Simulation summary

[HSE06] SnC2Si5 in P-42m: electronic DOS in a window of about ±0.4 eV centered on the Fermi energy = 0.295 states/eV per atom
[PBEsol] Cs2AsF5 in I4mm (remark: without LO-TO splitting): top zone-centre optical mode = 592 cm-1
[HSE06] Ga2In5P4As3 in Cm: calculated largest gap near EF = 1.044 eV, calculated HOMO-LUMO energy gap ΔEHL = 1.044 eV
[r²SCAN] Co2NiAl intermetallic in R3m, (11-20) surface, 3.8 Å thick film: electronic DOS in a window of about ±0.2 eV centered on the Fermi energy = 0.808 states/eV per atom, degree of spin polarisation around EF = -40.42 %, largest on-site spin moment = 2.089 μ_B
[PBEsol] RuCoNi2Al4 intermetallic in P4/mmm, ruthenium-site iridium (Ir_Ru), 1-in-4 replacement: unit-cell parameter a = 5.728 Å, cell parameter along the c axis = 2.932 Å, mean distance between the dopant and its 14 nearest neighbours = 2.691 Å, relative change in mean atomic volume = 0.144 %
[r²SCAN] gallium aluminum phosphide (Ga7AlP8) in Pm, neutral gallium vacancy (V_Ga) (site 1 of 5), 32-atom supercell, referenced to the pure elements: energy of formation = 4.79 eV
[HSE06] lanthanum gold silver germanide (LaAuAgGe2) in I-4m2, (100) surface, 8.7 Å thick film (remark: doubtful: it includes the strain energy of another functional's geometry): surface energy σ = 1.18 J/m2
[LDA (VWN)] Ba2GaSn6 intermetallic in Fm-3m, gallium-site germanium (Ge_Ga), 1-in-4 replacement: electronic DOS in a window of about ±0.4 eV centered on the Fermi energy = 0.522 states/eV per atom
[HSE06] mercury thallium chloride (HgTlCl) in P4/nmm, (100) surface, 4.4 Å thick film: calculated direct band gap = 3.399 eV
[LDA] cobalt iodide (CoI3) in C2/m, sheet, 2L: E_vac − E_CBM = 4.91 eV
[r²SCAN] lithium copper gallium selenide (LiCuGa2Se4) in I-42m: formation energy from the elements = -0.80 eV atom⁻¹
[r²SCAN] Ca2MgAu4Ga3 in P-4m2, neutral Au-on-Ga antisite (4-fold site), 30-atom cell: mean outward NN displacement Δr around the defect = 0.174 Å, displacement d_max of the most displaced host atom = 0.178 Å